Simulation summary

the learned potential PET-OMATPES, at its own relaxed structure and not DFT's gives Zn4Fe4N7 (zinc iron nitride) in F-43m, No. 216 a MLIP-relaxed volume of 10.82 Å^3/atom, a MLFF-predicted E_form after MLFF relaxation of 0.102 eV/atom and a ML-potential decomposition energy (negative if stable, all structures relaxed with the same potential) of 118 meV/atom.

the learned potential PET-OMATPES, at its own relaxed structure and not DFT's predicts that TaV4C4 (tantalum vanadium carbide) in I4/m, No. 87 has a MLIP-relaxed volume of 10.36 Å^3/atom, a MLFF-predicted E_form after MLFF relaxation of -0.576 eV/atom and a ML-potential decomposition energy (negative if stable, all structures relaxed with the same potential) of 65 meV/atom.

the learned potential PET-MAD, at its own relaxed structure and not DFT's gives Cs2PtIrO6 (cesium platinum iridium oxide) in P-3m1, No. 164 a MLIP-relaxed volume of 18.58 Å^3/atom, a MLFF-predicted E_form after MLFF relaxation of -1.070 eV/atom and a ML-potential decomposition energy (negative if stable, all structures relaxed with the same potential) of 4 meV/atom.

the learned potential PET-OMATPES, at its own relaxed structure and not DFT's gives CuMn4InO8 (copper manganese indium oxide) in I-4m2, No. 119 a MLIP-relaxed volume of 11.30 Å^3/atom, a MLFF-predicted E_form after MLFF relaxation of -1.848 eV/atom and a ML-potential decomposition energy (negative if stable, all structures relaxed with the same potential) of 47 meV/atom.

the learned potential PET-OMATPES, at its own relaxed structure and not DFT's predicts that the U-Ru-Os compound U2RuOs2 in Cmcm, No. 63 has a MLIP-relaxed volume of 17.01 Å^3/atom, a MLFF-predicted E_form after MLFF relaxation of -0.094 eV/atom and a ML-potential decomposition energy (negative if stable, all structures relaxed with the same potential) of 155 meV/atom.

the learned potential PET-OMATPES, at its own relaxed structure and not DFT's predicts that Na4NiTaO6 (sodium nickel tantalum oxide) in C2, No. 5 has a MLIP-relaxed volume of 11.06 Å^3/atom, a MLFF-predicted E_form after MLFF relaxation of -2.098 eV/atom and a ML-potential decomposition energy (negative if stable, all structures relaxed with the same potential) of 52 meV/atom.

the learned potential PET-OMATPES, at its own relaxed structure and not DFT's gives Ni3TiTe6 (nickel titanium telluride) in P-31c, No. 163 a MLIP-relaxed volume of 22.54 Å^3/atom, a MLFF-predicted E_form after MLFF relaxation of -0.362 eV/atom and a ML-potential decomposition energy (negative if stable, all structures relaxed with the same potential) of 60 meV/atom.

the learned potential PET-OMATPES, at its own relaxed structure and not DFT's predicts that the Ta-Co-Zn compound Ta3Co8Zn3 in Fm-3m, No. 225 has a MLIP-relaxed volume of 12.73 Å^3/atom, a MLFF-predicted E_form after MLFF relaxation of 0.058 eV/atom and a ML-potential decomposition energy (negative if stable, all structures relaxed with the same potential) of 222 meV/atom.

the learned potential PET-OMATPES, at its own relaxed structure and not DFT's predicts that Hf6Ni8Os8Si7 (hafnium nickel osmium silicide) in Fm-3m, No. 225 has a MLIP-relaxed volume of 13.84 Å^3/atom, a MLFF-predicted E_form after MLFF relaxation of -0.628 eV/atom and a ML-potential decomposition energy (negative if stable, all structures relaxed with the same potential) of 60 meV/atom.

the learned potential PET-MAD, at its own relaxed structure and not DFT's predicts that RuReO4 (ruthenium rhenium oxide) in I4_1md, No. 109 has a MLIP-relaxed volume of 10.73 Å^3/atom, a MLFF-predicted E_form after MLFF relaxation of -1.421 eV/atom and a ML-potential decomposition energy (negative if stable, all structures relaxed with the same potential) of 47 meV/atom.

the learned potential PET-MAD, at its own relaxed structure and not DFT's gives the Pt-Be-Al compound Pt6Be2Al7 in R-3, No. 148 a MLIP-relaxed volume of 15.27 Å^3/atom, a MLFF-predicted E_form after MLFF relaxation of -0.959 eV/atom and a ML-potential decomposition energy (negative if stable, all structures relaxed with the same potential) of 36 meV/atom.

the learned potential PET-MAD, at its own relaxed structure and not DFT's predicts that Na10O9 (sodium oxide) in I-4, No. 82 has a MLIP-relaxed volume of 13.40 Å^3/atom, a MLFF-predicted E_form after MLFF relaxation of -1.177 eV/atom and a ML-potential decomposition energy (negative if stable, all structures relaxed with the same potential) of 58 meV/atom.

the learned potential PET-MAD, at its own relaxed structure and not DFT's gives Pb2PdGe2O7 in C2/c a MLIP-relaxed volume of 15.78 Å^3/atom, a MLFF-predicted E_form after MLFF relaxation of -1.415 eV/atom and a ML-potential decomposition energy (negative if stable, all structures relaxed with the same potential) of 58 meV/atom.

the learned potential PET-OMATPES, at its own relaxed structure and not DFT's predicts that MnNiC2N2 in P2_1/m, No. 11 has a MLIP-relaxed volume of 12.97 Å^3/atom, a MLFF-predicted E_form after MLFF relaxation of 0.069 eV/atom and a ML-potential decomposition energy (negative if stable, all structures relaxed with the same potential) of 285 meV/atom.

the learned potential PET-OMATPES, at its own relaxed structure and not DFT's gives BaNi2N (barium nickel nitride) in Cmcm, No. 63 a MLIP-relaxed volume of 17.79 Å^3/atom, a MLFF-predicted E_form after MLFF relaxation of -0.232 eV/atom and a ML-potential decomposition energy (negative if stable, all structures relaxed with the same potential) of 231 meV/atom.

the learned potential PET-OMATPES, at its own relaxed structure and not DFT's predicts that La2Mn3As4 (lanthanum manganese arsenide) in Ibam, No. 72 has a MLIP-relaxed volume of 22.22 Å^3/atom, a MLFF-predicted E_form after MLFF relaxation of -0.966 eV/atom and a ML-potential decomposition energy (negative if stable, all structures relaxed with the same potential) of 106 meV/atom.